Computed values

When YMn₃Nb₃Ge₆ (P6mm, no. 183) (under biaxial strain of +1.6% in the (0001) plane) is calculated with PBEsol, the net moment is 0.46 μB per atom.